compound, symmetry, functional, result
tetragonal InGa2AlSb4, P-42m, PET-MAD-S 1.6 (machine-learned potential), bulk modulus K 46 GPa
monoclinic La2Bi2O4SeS, Pm, PBEsol, static k value 27